Task: estimate the r2SCAN+rVV10 result for triclinic AgCu2Cl6 (P-1).
Answer: 11 component of the elastic stiffness tensor in Voigt notation 38.1 GPa, 12 component of the elastic stiffness tensor in Voigt notation 14.8 GPa, 13 component of the elastic stiffness tensor in Voigt notation 12.4 GPa, 22 component of the elastic stiffness tensor in Voigt notation 40.0 GPa, 23 component of the elastic stiffness tensor in Voigt notation 18.1 GPa and 33 component of the elastic stiffness tensor in Voigt notation 51.5 GPa

Task: estimate the DFT (r2SCAN) result for Li6TlIrO6 (R-3m).
Answer: 11 component of the elastic stiffness tensor in Voigt notation 167 GPa, 12 component of the elastic stiffness tensor in Voigt notation 76.7 GPa, 13 component of the elastic stiffness tensor in Voigt notation 58.1 GPa, 33 component of the elastic stiffness tensor in Voigt notation 211 GPa, 44 component of the elastic stiffness tensor in Voigt notation 58.4 GPa and 14 component of the elastic stiffness tensor in Voigt notation 9.6 GPa

Q: What does DFT (r2SCAN) give for tetragonal U2Ni2Sn (P4/mbm)?
A: The 11 component of the elastic stiffness tensor in Voigt notation is 147 GPa, the 12 component of the elastic stiffness tensor in Voigt notation is 81.1 GPa, the 13 component of the elastic stiffness tensor in Voigt notation is 94.5 GPa, the 33 component of the elastic stiffness tensor in Voigt notation is 153 GPa, the 44 component of the elastic stiffness tensor in Voigt notation is 46.4 GPa and the 66 component of the elastic stiffness tensor in Voigt notation is 53.6 GPa.

Q: What does DFT (r2SCAN) give for rhombohedral Ba2CoRhGa6 (R-3m)?
A: The 11 component of the elastic stiffness tensor in Voigt notation is 114 GPa, the 12 component of the elastic stiffness tensor in Voigt notation is 49.2 GPa, the 13 component of the elastic stiffness tensor in Voigt notation is 57.0 GPa, the 33 component of the elastic stiffness tensor in Voigt notation is 104 GPa, the 44 component of the elastic stiffness tensor in Voigt notation is 58.4 GPa and the 14 component of the elastic stiffness tensor in Voigt notation is -17.0 GPa.